Computed values

CaLaIr (I4mm, no. 107) | MACE-MPA-0 (machine-learned potential) | compression modulus: 36 GPa
Si3GeSn2 (I-4m2, no. 119) | DFT-LDA | enthalpy of formation: 0.13 eV/atom
PtRu (R-3m) | DFT-LDA | theoretical Eg: 0.00 eV
Ga3BP4 (P-4m2, no. 115) | GFN1-xTB (tight binding) | Voigt–Reuss–Hill shear modulus: 43.58 GPa | VRH Young's modulus: 111.5 GPa | single-crystal elastic constant C11: 145.7 GPa | single-crystal elastic constant C12: 41.00 GPa | single-crystal elastic constant C13: 61.80 GPa | single-crystal elastic constant C33: 139.6 GPa
RuOI2 (Immm, no. 71) | r2SCAN+D3(BJ) | lowest zone-centre optic mode frequency (negative when imaginary): 65.37 cm⁻¹
InGaBP3 (P6_3mc, no. 186), -3% biaxial strain in the (0001) plane | r2SCAN meta-GGA | lowest zone-centre optic mode frequency (negative when imaginary): 40.85 cm⁻¹
HfNb2Mo (P4/mmm, no. 123) | DFT (PBEsol) | lowest zone-centre optic mode frequency (negative when imaginary): 103.4 cm⁻¹
BaLu2ZnSe5 (I4/mcm, no. 140) | HSE06 hybrid DFT | atomic volume: 24.7 Å3/atom
YScAg2 (Fm-3m, no. 225) | r2SCAN meta-GGA | theoretical Eg: 0.00 eV
Heusler TiCu2Al | DFT-LDA | density of states within about 0.2 eV of the Fermi energy: 0.405 states/eV per atom | avg. Fermi velocity vF: 5.147 10⁵ m/s
BaLaCuS4 (I4mm) | HSE06 hybrid DFT | atomic volume: 22.3 Å3/atom
Ga3PAsBi (Imm2, no. 44) | DFT (PBEsol) (remark: without LO-TO splitting) | top zone-centre optical mode: 319 cm⁻¹